formula	space group	theory	number of electrons in occupied 3d states per Sc atom	Sc 3d-band center vs. EF (occupied states) [eV]	number of electrons in occupied 5d states per Pt atom	Pt 5d-band center vs. EF (occupied states) [eV]	number of electrons in occupied 3d states per Zn atom	Zn 3d-band center vs. EF (occupied states) [eV]
Zn2PtSc	Pmmn	r²SCAN	2.2	-2.37	9.1	-3.63	9.9	-7.56